Simulation summary

Rh$_6$MgSi$_4$ [P$\bar{6}$m2], $\mathrm{Ge_{Si}}$ (9-fold site), 1/12 substitution | r²SCAN | lattice constant a: 7.014 Å | c: 3.644 Å | ⟨d$_{NN}$⟩ (dopant site, 9-fold coordination): 2.515 Å | ΔV/V (per-atom volumes): 0.630 %
Pb$_3$MgS$_2$Se$_2$ [R3m] | PBEsol | mean atomic volume: 25 Å^3/atom
Ta$_4$SrO$_{11}$ [P6$_3$22], $\mathrm{Mn_{Ta}}$ (site 2 of 2), 1/8 substitution | PBEsol+U | net μ$_{spin}$ per cell: 2 μB | maximum site-projected spin moment: 2.551 μB
NiIrTiSc [F$\bar{4}$3m], (1 1 0) slab, 4.4-Å-thick slab | r²SCAN+rVV10 | γ$_{surf}$: 1.7 J/m^2
CdZnHgSSe$_2$ [P1] | HSE06 | calculated E$_{gap}$: 1.2 eV
AlRb$_3$F$_6$ [I4/m], neutral $\mathrm{v_{Rb}}$ (8-fold site), relative to the pure elements, supercell of 30 atoms | HSE06 (remark: doubtful: it includes the strain energy of another functional's geometry) | formation energy: 7.4 eV
TiNa$_2$TeO$_6$ [R$\bar{3}$], (11$\bar{2}$0) slab, 10.8-Å-thick slab | LDA | E$_{vac}$ − E$_{VBM}$: 6.9 eV
GaNi$_2$Ti [P4/mmm], (1 1 0) slab, 4.3-Å-thick slab | LDA (remark: doubtful: it includes the strain energy of another functional's geometry) | γ$_{surf}$: 1.8 J/m^2